{"compound": "CaSc7V7O28(SO4)", "space_group": "I222, #23", "method": "HSE", "calculated Eg [eV]": 4.37}
{"compound": "ordered In0.25Al0.75Sb", "space_group": "Pmn2_1, #31", "method": "HSE", "calculated Eg [eV]": 1.41}